harmonic transition-state theory on rev-vdW-DF2 gives IrCl₃* dissociation to IrCl₂* + Cl* on Si/Ir(111) with 7.8 Si atoms/nm² (lateral cell area: 1.03 nm²) (remark: this method missed its lab check on clean surfaces' barriers; the surface itself rearranges; may be too fast, as any rise to the separated fragments isn't counted) a log10 of the reaction probability per gas-surface collision at 300 °C of 0.0. HSE06 gives Ta on Ti's site in rutile TiO2 (P42/mnm) (net spin 0 μB at charge +1 and 1 μB at charge 0) (remark: depends on the cell's size; the host also self-traps holes; such energies were too low in their lab check) a vertical transition energy for radiative hole capture, initial charge state 0 of 2.24 eV. RPBE on rescaled r²SCAN geometries predicts that a suspended (010)-oriented film, 0.67 nm in thickness, of NiSi (#62) (4 layers of atoms, upper face decorated with ordered chlorine adatoms at an areal density of 3.5 nm⁻²) has a Fermi-level DOS normalized per conductor atom of 0.380 states/(eV atom). PBE0-D3(BJ)//ωB97X-D3(BJ) predicts that gaseous Pd(OH)(Me-amd) (name: (N,N'-dimethylacetamidinato)(hydroxo)palladium) (remark: not checked against measurements) has an ionization energy without geometry relaxation of 7.82 eV, an adiabatic ionization potential of 7.40 eV, a vertical electron affinity of 0.54 eV, an AEA of 1.28 eV and a negative-ion vertical detachment energy of 2.29 eV. r²SCAN gives interstitial H in amorphous Sn-Zn-O with an Sn/Zn atomic ratio of 1/1 (OH species in charge state -1, O–Zn bond length 2.15 Å, O–Sn bond length 2.19 Å, nonbonded H···O 1.74 Å to the next O) (remark: a learned potential made the glass; this method's wavenumbers just missed their lab check) a ν_O-H (harmonic) of 3391 cm-1, an O–H bond distance of 0.981 Å and a QB(H) of 0.60 e. PBEsol on HSE06 geometries predicts that a hafnium atom occupying an aluminum lattice site adjacent to a magnesium atom occupying an aluminum lattice site in α-Al₂O₃ (#167) (charge +1, spin 1/2, about C1 symmetry, nucleus: Al with 6 O at 1.85 to 1.95 Å, 3.28 Å from the atom with the most spin) (remark: the isotropic part lacks core polarization) has an isotropic component of the aluminum-27 hyperfine interaction of -7.53 MHz and a ²⁷Al anisotropic hyperfine constant b (A∥ = a + 2b) of 0.66 MHz. PBEsol on HSE06 geometries gives Al on Si's site next to Ti on Si's site in β-Si3N4 (P63/m) (charge 0, spin 1/2, about C1 symmetry, nucleus: N with 3 Si at 1.74 to 1.76 Å, 2.86 Å from the atom with the most spin) an a_iso(¹⁴N) of 3.47 MHz, an axial part b of the ¹⁴N hyperfine interaction (A∥ = a_iso + 2b) of 4.71 MHz, a ¹⁴N quadrupole coupling constant e²qQ/h of -1.43 MHz and a Voronoi spin population of the atom of 0.090 electrons. r²SCAN+rVV10 predicts that the etch step *Ga + *OH + HCl(g) + H2O(g) → *Ga-Cl + H2O(g) + H2O(g) (HCl turning OH into H2O, with H2O as the proton's relay) on GaN(0001) surface with 3/4 ML OH and 1/4 ML H₂O atop the surface Ga atoms (A = 1.05 nm² per surface cell) (remark: the polar slab has an unscreened field; the surface is metastable, as it has a lower form) has a zero-point-energy correction to the reactant co-adsorption energy before reaction of 0.17 eV and a change in zero-point energy from the separated reactants to the separated products of 0.06 eV. r²SCAN gives a Zn atom (bonded to 3 O; to 4 O without the defect; 2.26 Å from the defect) at an O vacancy holding one H (charge -1; as H on metal; the missing O was bonded to 1 In and 3 Zn; nearest metals Zn at 1.5 Å, Zn at 1.9 Å, In at 2.2 Å, Zn at 2.7 Å and Zn at 2.9 Å) in In-Zn-O in the amorphous phase (In:Zn at. ratio 1:3) (remark: not checked against measurements; a learned potential made the glass; it may ionize in a larger cell; metals trap two of the electrons, and in HSE06 such forms are almost never as stable as charge +1; without the cell's charged background, about 0.2 eV higher per unit of positive charge; with the core hole its sign may differ) an initial-state Zn 1s core-level binding energy shift relative to the Zn average in the defect-free film of 0.25 eV and a Zn 1s BE shift (initial state only, same atom, defective minus pristine) of 0.18 eV. HSE06-D3(BJ)//r²SCAN+rVV10 predicts that the reaction N-H* + AlMe3 → N-AlMe2* + CH4 (first ligand exchange) on aminated monoclinic HfO2(001), with 3.8 bridging NH2 and 3.8 bridging OH per nm² (lateral cell size 1.06 nm²) (remark: not checked against measurements) has an energy of adsorption of the unreacted species (exothermic taken as negative) of -1.73 eV, a ΔE from infinitely separated reactants to infinitely separated products of -2.23 eV, a final-state energy with the by-product desorbed, referenced to the isolated reactants (best site found) of -2.37 eV, an energy change on going from infinitely separated reactants to surface-bound products, before any desorb of -2.51 eV and a desorption energy of the gas-phase product of 0.28 eV. ωB97M-V/SMD//B3LYP-D4 predicts that the second reaction intermediate for Si–N bond cleavage by HF in the silicon nitride cluster model SiF₃-NHSiH₃ in aqueous solution (2 further explicit waters, etchant at 1 mol/L, associative path; at this point: adduct) has a Wiberg bond order between the central Si and the leaving N of 0.48, an IAO atomic charge at the Si centre of 2.06 e and a net atomic charge of the leaving N from IAO population analysis of -0.96 e. rev-vdW-DF2 gives a bilayer of H-MoSTe (S-Mo-Te from the bottom) in AbA CbC stacking (sites lettered from the bottom, anions in capitals) (remark: not checked against measurements; rough, as the gap is nearly or fully closed) a theoretical VBM–CBM gap of 0.06 eV. r²SCAN gives interstitial helium in Ti₂N (#136) (a further low-energy site, He surrounded by 4 Ti and 4 N, offset 1.93 Å from the closest undisplaced Ti position) (remark: not checked against measurements) an energy above the r2SCAN ground-state configuration (He coordinated by 4 Ti and 1 N, ZPE not included) of 0.02 eV. HSE06 predicts that a tin atom occupying an indium lattice site adjacent to an oxygen interstitial in bixbyite In₂O₃ (charge 0, spin 1/2, on the In site with 6 O at a mean 2.19 Å, about C1 symmetry, nucleus: O with 4 In at 2.08 to 2.25 Å, 2.52 Å from the atom with the most spin) (remark: this charge is never the stable one) has an a_iso(¹⁷O) of -6.52 MHz, an anisotropic ¹⁷O hyperfine coupling constant b (A∥ = a + 2b) of -4.87 MHz, a ¹⁷O quadrupole coupling constant of 1.19 MHz, a η of 0.34, a Voronoi spin population of the atom of 0.025 electrons and a s-projected spin magnetization within the atom's PAW sphere of 0.001 electrons. r²SCAN predicts that a gallium atom occupying a magnesium lattice site adjacent to a nitrogen atom occupying an oxygen lattice site in MgO (charge 0, C4v symmetry, local vibrational mode: the only one, mainly a stretch of Ga-N) (remark: its lab check passed, but had no case like this; may lie within the host's longitudinal optical band) has a wave number within the harmonic approximation of 719 cm-1. r²SCAN+rVV10 predicts that a Pca2_1 Hf₀.₅Zr₀.₅O₂(111) ferroelectric capacitor with Rh(111) electrodes under short-circuit boundary conditions (6 cation planes thick, ordered alloy, fcc Rh strained to fit the film, abrupt single-domain model, polarization counted from cubic fluorite, polarized from bottom to top, with one O vacancy just above cation plane 4 from the bottom (by its place in the cubic fluorite), on a site that is fourfold in the bulk, one per 45 Å², neutral cell, planes counted from the interface that the polarization points away from) (remark: not checked against measurements) has an out-of-plane polar cation–anion displacement in cation layer 1 of 0.13 Å, an out-of-plane polar cation–anion displacement in cation layer 2 of 0.16 Å, an out-of-plane polar cation–anion displacement in cation layer 3 of 0.16 Å, an out-of-plane polar cation–anion displacement in cation layer 4 of 0.16 Å, an out-of-plane polar cation–anion displacement in cation layer 5 of 0.21 Å and an out-of-plane polar cation–anion displacement in cation layer 6 of 0.27 Å.